First-principles data

KNaTh2Mg4P4N2 (space group P4mm) was studied in r²SCAN+rVV10, where its ρ equals 4.48 g/cm3, its formation energy with respect to competing phases equals 9 meV per atom and its atomization energy per atom equals 4.45 eV per atom.
ZrW2O8 (space group C2, No. 5) was studied in r²SCAN+rVV10, where its ρ equals 6.98 g/cm3, its formation energy with respect to competing phases equals 106 meV per atom and its atomization energy per atom equals 6.77 eV per atom. In the lab, ZrW2O8 (cubic, ordered, P213) shows a density of 5.0345 g/cm³ (0.3 K).
CuGePSe (space group Pca21, No. 29) was studied in DFT-r2SCAN, where its ρ equals 5.04 g/cm3, its formation energy with respect to competing phases equals 4 meV per atom and its atomization energy per atom equals 3.64 eV per atom.
Within DFT-r2SCAN, Hf2TaGe2 (space group P4/mbm, No. 127) is found to have a ρ of 12.70 g/cm3, a formation energy with respect to competing phases of -7 meV per atom, an atomization energy per atom of 6.39 eV per atom and a density of states at the Fermi energy of 0.33 per eV per atom.